First-principles data

Calculations on Ce$_2$NiN$_2$ (No. 139) with DFT-r2SCAN yield an ε$_2$^inter(0.5 eV) of 59, an ε$_2$^inter(0.75 eV) of 28, an ε$_2$^inter(1 eV) of 12, an ε$_2$^inter(1.25 eV) of 7.3, an ε$_2$^inter(1.5 eV) of 8.8 and an ε$_2$^inter(2 eV) of 19.
Calculations on ScMgPt (No. 62) with DFT-r2SCAN yield an ε$_2$^inter(3 eV) of 7.6 and an ε$_2$^inter(5 eV) of 6.6.
Calculations on Sc$_3$Zr$_2$TiN$_6$ (No. 12) with DFT-r2SCAN yield an ε$_2$^inter(0.5 eV) of 28, an ε$_2$^inter(0.75 eV) of 11, an ε$_2$^inter(1 eV) of 9.2, an ε$_2$^inter(1.25 eV) of 5.1, an ε$_2$^inter(1.5 eV) of 3.5 and an ε$_2$^inter(2 eV) of 1.4.
Calculations on Rh$_5$Ir$_2$Pt$_5$ (No. 12) with DFT-r2SCAN yield an ε$_2$^inter(3 eV) of 14 and an ε$_2$^inter(5 eV) of 4.0.
Calculations on Ca$_2$Ni$_3$Ga$_4$ (No. 69) with DFT-r2SCAN yield an ε$_2$^inter(0.5 eV) of 107, an ε$_2$^inter(0.75 eV) of 58, an ε$_2$^inter(1 eV) of 46, an ε$_2$^inter(1.25 eV) of 36, an ε$_2$^inter(1.5 eV) of 30 and an ε$_2$^inter(2 eV) of 18.
Calculations on Ca$_3$Ag$_2$Ga$_7$ (No. 166) with DFT-r2SCAN yield an ε$_2$^inter(3 eV) of 12 and an ε$_2$^inter(5 eV) of 5.4.
With DFT-r2SCAN, we obtain for YRh$_3$Ge$_2$ (No. 74) an ε$_2$^inter(0.5 eV) of 48, an ε$_2$^inter(0.75 eV) of 51, an ε$_2$^inter(1 eV) of 40, an ε$_2$^inter(1.25 eV) of 34, an ε$_2$^inter(1.5 eV) of 30 and an ε$_2$^inter(2 eV) of 20.
With DFT-r2SCAN, we obtain for TiRh$_8$Sn$_2$ (No. 71) an ε$_2$^inter(0.5 eV) of 103, an ε$_2$^inter(0.75 eV) of 77, an ε$_2$^inter(1 eV) of 61, an ε$_2$^inter(1.25 eV) of 55, an ε$_2$^inter(1.5 eV) of 53 and an ε$_2$^inter(2 eV) of 32.
With DFT-r2SCAN, we obtain for ordered Zr$_{0.5}$Ti$_{0.5}$Pd$_7$ (No. 123) an ε$_2$^inter(3 eV) of 18 and an ε$_2$^inter(5 eV) of 5.8.
With r2SCAN+rVV10, we obtain for Sr$_2$ZnBi$_2$ (No. 72) an ε$_2$^inter(0.5 eV) of 0.28, an ε$_2$^inter(0.75 eV) of 0.78, an ε$_2$^inter(1 eV) of 1.4, an ε$_2$^inter(1.25 eV) of 2.5, an ε$_2$^inter(1.5 eV) of 5.2 and an ε$_2$^inter(2 eV) of 13.
Calculations on Sr$_2$CaLaTe$_4$ (No. 10) with r2SCAN+rVV10 yield an ε$_2$^inter(0.5 eV) of 0.13, an ε$_2$^inter(0.75 eV) of 0.89, an ε$_2$^inter(1 eV) of 0.96, an ε$_2$^inter(1.25 eV) of 1.2, an ε$_2$^inter(1.5 eV) of 1.0 and an ε$_2$^inter(2 eV) of 0.45.
With DFT-r2SCAN, we obtain for Hf3PdPt2ZnIn2 (Amm2) an ε$_2$^inter(0.5 eV) of 11, an ε$_2$^inter(0.75 eV) of 23, an ε$_2$^inter(1 eV) of 27, an ε$_2$^inter(1.25 eV) of 22, an ε$_2$^inter(1.5 eV) of 19 and an ε$_2$^inter(2 eV) of 29.